Simulation summary

orthorhombic SnSi<sub>3</sub> (tin silicide) (Fmm2); LDA; calculated VBM–CBM gap: 0.0 eV
rhombohedral Zn<sub>5</sub>S<sub>3</sub>Se<sub>2</sub> (R3m); GGA-PBEsol; calculated VBM–CBM gap: 1.4 eV